Within PBE+D3(BJ), orthorhombic ordered Mo0.75W0.25S2 in Imm2 is found to have a d_max from W to its first coordination shell of 2.405 Å.
Within DFT-PBE, orthorhombic W3O8 in Cmmm (+0.75% isotropic strain within the (001) plane) is found to have a d_max from W to its first coordination shell of 2.154 Å and a perpendicular strain ε⊥ along the (001) normal of -0.075 %.
Within DFT-PBEsol, VWN2 in Pmm2 (at 2.5 GPa) is found to have a d_max from W to its first coordination shell of 2.137 Å and a relative change in volume ΔV/V0 of -0.654 %.
monoclinic NbWMoS6 in Cm (-1% isotropic strain within the (100) plane) was studied in PBE+D3(BJ), where its d_max from W to its first coordination shell equals 2.409 Å and its perpendicular strain ε⊥ along the (100) normal equals 0.807 %.
monoclinic ordered W0.5Mo0.5Pt in Pm (+4.5% axial strain in the [001] direction) was studied in DFT-r2SCAN, where its d_max from W to its first coordination shell equals 3.033 Å and its average transverse strain equals -1.433 %.